[r²SCAN+rVV10] tetragonal indium(III) antimonide (P4/nmm, #129): formation energy = -0.03 eV per atom [observed: InSb (zincblende, F-43m): formation enthalpy -29.3 kJ/mol, or -0.152 eV/atom (298 K)]
[DFT (r2SCAN)] rhombohedral Zr5C3As2 (R-3m, #166): bulk modulus B = 180 GPa